Task: estimate the r2SCAN result for a neutral As interstitial in SrAs (Immm) (32-atom cell, Sr-rich).
Answer: formation enthalpy 2.59 eV

Task: estimate the r2SCAN result for the point defect Se_Te^0 (site 1 of 4) in Pb4Se3Sn4Te5 (Cm) (32-atom cell, from the pure elements).
Answer: formation enthalpy -0.26 eV

Task: estimate the PBEsol result for the point defect Se_Te^0 in Hg3SSeTe (Imm2) (30-atom cell, from the pure elements).
Answer: formation enthalpy -0.18 eV

Task: estimate the r2SCAN result for a neutral H interstitial in V3AlC2 (P63/mmc) (48-atom cell, from the pure elements).
Answer: formation enthalpy 0.50 eV

Q: What does SevenNet-0 (machine-learned potential) give for a neutral Mg vacancy in Mg2CdHgTe4 (Amm2) (32-atom cell, from the pure elements)?
A: The formation enthalpy is 2.30 eV.

Task: estimate the HSE06 result for the point defect V_Pt^0 (site 2 of 4) in Pt9Ti2Zn (P4/mmm) (24-atom cell, from the pure elements) (remark: doubtful: it includes the strain energy of another functional's geometry).
Answer: formation enthalpy 2.25 eV

Task: estimate the HSE06 result for the point defect V_O^0 (4-fold site) in IrLi2Na2O4 (C2/m) (27-atom cell, from the pure elements) (remark: doubtful: it includes the strain energy of another functional's geometry).
Answer: formation enthalpy 3.62 eV

Q: What does LAK give for the point defect Hg_Te^0 (site 5 of 6) in Cd2HgMg3Te6 (Cm) (36-atom cell, from the pure elements) (remark: doubtful: it includes the strain energy of another functional's geometry)?
A: The formation enthalpy is 2.24 eV.

Q: What does r2SCAN give for the point defect N_i^0 in OSc3 (P6322) (24-atom cell, O-rich)?
A: The formation enthalpy is -3.61 eV.

Task: estimate the PBEsol result for the point defect As_Ga^0 (site 5 of 5) in ordered GaP0.125As0.875 (Pmm2) (32-atom cell, from the pure elements).
Answer: formation enthalpy 2.14 eV

Q: What does PBEsol give for a neutral Fe vacancy in LaFe2Ga9 (P6/mmm) (24-atom cell, from the pure elements)?
A: The formation enthalpy is 0.99 eV.

Task: estimate the HSE06 result for the point defect V_Ca^0 (16-fold site) in Ca3PtZn8 (R-3m) (48-atom cell, from the pure elements) (remark: doubtful: it includes the strain energy of another functional's geometry).
Answer: formation enthalpy 1.62 eV